MgO (P42/mnm) by G0W0+BSE -> electron–hole binding energy of the lowest direct excitonic state 0.774 eV, optical gap (lowest bright exciton) 5.321 eV, refractive index n at 589 nm with electron-hole interaction 1.674; vs expt.: MgO (Fm-3m): refractive index = 1.71 (infrared, 1-5 um); MgO (rocksalt, Fm-3m): exciton binding energy = 145 meV